Simulation summary

Task: estimate the HSE06 on r2SCAN geometries result for an O atom (bonded to 2 In and 2 Zn; to 3 In and 2 Zn without the defect; 2.88 Å from the defect) at an O vacancy (charge 0; the missing O was bonded to 1 In and 3 Zn; nearest metals Zn at 1.7 Å, Zn at 1.9 Å, In at 2.2 Å, Zn at 2.4 Å and Zn at 3.1 Å) in amorphous In-Zn oxide (In:Zn = 1:3) (remark: such values missed their lab check; a learned potential made the glass; it may ionize in a larger cell).
Answer: ¹⁷O quadrupolar coupling constant C_Q 1.33 MHz

Task: estimate the r2SCAN + T-matrix and Boltzmann transport result for an In atom occupying a Ga lattice site in monoclinic Ga2O3 (oct. Ga site, uncharged, defect conc. 1E20/cm³, direction-averaged) (remark: this method missed its lab check).
Answer: lattice thermal conductivity at 300 K with defect scattering from the mass difference only 18.0 W m-1 K-1 and κ_lat at 300 K with the defect modeled as a pure force-constant perturbation 17.9 W m-1 K-1

Task: estimate the r2SCAN ΔSCF result for Zr on In's site in bixbyite In2O3 [Ia-3] (charge +1, on the In site with 6 O at 2.13 to 2.23 Å, atom: In with 6 O at 2.16 to 2.24 Å, 3.4 Å from the defect) (remark: such values missed their lab check, which had only other elements).
Answer: In 3d BE shift referenced to the same crystallographic site in the pristine host 0.44 eV, In 3d core-level binding energy shift relative to the average over In sites in the perfect crystal 0.40 eV, In 3d initial-state CLS vs. the equivalent site in defect-free bulk 0.44 eV and ΔE_B(In 3d) due to final-state effects (vs. the same site in the pristine host) 0.00 eV

Task: estimate the HSE06 on r2SCAN geometries result for a Ga atom (bonded to 4 O at 1.82 to 1.87 Å) in amorphous In-Ga oxide (In:Ga = 3:1) (defect-free, quenched sample 4) (remark: such values missed their lab check; a learned potential made the glass).
Answer: ⁷¹Ga C_Q 9.6 MHz

Q: What does rev-vdW-DF2 give for the reaction cyclo[C(CH2CH3)(SiH2)CHCHCHCH]* → cyclo[C(CH2CH3)(SiH)CHCHCHCH]* + H* on Si-terminated NiSi2(111) (remark: this method missed its lab check)?
A: The activation barrier relative to the adsorbed reactant is 0.42 eV.

Task: estimate the r2SCAN+rVV10 result for the Si2H6/monoclinic ZrO2(-111) adsorption system, bare surface (intact molecule, surface coverage 0.75 nm^-2) (remark: at best metastable, as a reacted form is lower in r2SCAN+rVV10).
Answer: vacuum level shift upon adsorption 0.28 eV

Q: What does r2SCAN + SOC give for orthorhombic TaNiB [Cmcm] (at the r2SCAN equilibrium geometry, lattice constants ordered c < a < b)?
A: The average carrier speed at the Fermi level is 4.22 ×10⁵ m/s.

Task: estimate the ωB97X-D3(BJ) result for the gas-phase reaction CH3CH2OH + Si(O)(OSiH3)3 → CH3CHOH + Si(OH)(OSiH3)3 (second reactant: a molecular model of a non-bridging oxygen, which is an Si-O radical; surface modeled: silica).
Answer: reaction entropy change ΔS at 298 K and a pressure of 1 bar 3.1 J/(mol K) and zero-point vibrational energy contribution to the heat of reaction -5.9 kJ/mol